According to r2SCAN, a •In≡P2O dangling bond with an added F, near the HfO2/InP(001) interface with In termination (1.0 Å into the InP from interface 2, the lower cation-terminated (001) face of InP against HfO2) (remark: one site in one model; the site was built around H, so may be tight; a lower structure may be missing; not checked against measurements) has a binding energy of F (positive for bound) referenced to the F interstitial 7.3 Å deep in InP, EF at midgap of InP of 0.70 eV and an energy gained by moving F from an interstitial site 7.3 Å into InP to the bound site, EF at the conduction-band edge of InP of 0.70 eV.